First-principles data

MACE-MPA-0 (machine-learned potential) gives CaY2Cu2Au (I4mm) a mean atomic volume of 22.6 Å³/atom. HSE06 hybrid DFT gives La₂CaO₄ (#227) (remark: doubtful: it includes the strain energy of another functional's geometry) a ΔHf of -3.24 eV atom⁻¹. GGA-PBEsol predicts that MoTi₃CN₃ (#160) has a lowest ω_opt(Γ) (< 0 if imaginary) of 127.2 cm^-1. EAM (force field) predicts that Cu₄PtTi (#216) (+1.5% shear deformation between [110] and [001]) has an E_strain of 0.682 meV atom⁻¹ and a shearing stress of 1.141 GPa. MACE-MPA-0 (machine-learned potential) predicts that Pd3AgCu2 (P-3m1) (remark: without LO-TO splitting) has a top zone-centre optical mode of 219 cm^-1. DD-r²SCANH gives B1 strontia a calculated bandgap of 6.10 eV. Experimentally, it has a band gap of 5.7 eV. MACE-MPA-0 (machine-learned potential) gives Pt₄Cu (#87) a mean atomic volume of 15.0 Å³/atom. optPBE-vdW predicts that BiRb₂SbO₄ (#5) has a mean atomic volume of 21.6 Å³/atom. r²SCAN+D3(BJ) gives palladium dioxide (#186) (biaxial ε∥ = +0.5%, (0001) plane) a lattice strain perpendicular to the (0001) planes of -0.656 %. r²SCAN+SOC gives AlIn₃Sb₄ (#6) a calculated bandgap of 0.26 eV. r2SCAN meta-GGA gives SrCaNi2Zn (Imm2) (on the lattice of SrCaPd2Zn) (remark: without LO-TO splitting) a top zone-centre optical mode of 222 cm^-1. GGA-PBEsol predicts that RbSbF6 (R-3) has a mean atomic volume of 23.7 Å³/atom. vdW-DF-cx predicts that Zn₂HgCdSe₄ (#111) has a ΔHf of -0.50 eV atom⁻¹. PBEsol+DMFT gives Ta2Rh2In (I4/mmm) a largest lasting magnetic moment of any d shell in the paramagnetic regime of 0.093 μB, a max. instantaneous d moment of 1.215 μB and a quasiparticle mass renormalization of 1.082. HLE16 gives CaNa₂O₂ (#164) an electron band mass of 0.54 m₀. OFR2 predicts that Sc₄AsSb₂Bi (#10) (biaxial ε∥ = -3.6%, (001) plane) has a mean density of states in a window of roughly ±0.2 eV centred on EF of 0.180 states/eV per atom.